Computed values

bond scission of adsorbed Ru(CO)4 that gives Ru(CO)3* and CO* on the Al-terminated (100) surface of RuAl / rev-vdW-DF2 (remark: it probably has a faster way to split) / r(Ru···C) of the scissile bond in the transition structure: 2.36 Å / magnitude of the imaginary frequency at the transition state in the rigid-slab approximation: 94 cm-1 / transition-state net Bader charge of the adsorbate: -1.88 e / E_ZPE(TS) − E_ZPE(IS): -0.01 eV
the reaction Ru(cyclo[CCHCHCHCHCH])(tmm)* → Ru(tmm)* + cyclo[CCHCHCHCHCH]* on Ru(0001), tmm: trimethylenemethane / rev-vdW-DF2 / r(Ru···C) of the scissile bond in the transition structure: 2.83 Å / magnitude of the imaginary frequency at the transition state in the rigid-slab approximation: 43 cm-1 / transition-state net Bader charge of the adsorbate: -1.01 e / E_ZPE(TS) − E_ZPE(IS): -0.01 eV
reaction Ru(tmm)(CO)* → Ru(CO)* + tmm* on Ru/Si-terminated CsCl-type RuSi(110), tmm: trimethylenemethane / rev-vdW-DF2 (remark: the barrier may be too low, as DFT didn't follow the whole path; DFT didn't follow the whole path) / r(Ru···C) of the scissile bond in the transition structure: 3.58 Å / magnitude of the imaginary frequency at the transition state in the rigid-slab approximation: 31 cm-1 / transition-state net Bader charge of the adsorbate: -1.36 e / E_ZPE(TS) − E_ZPE(IS): -0.06 eV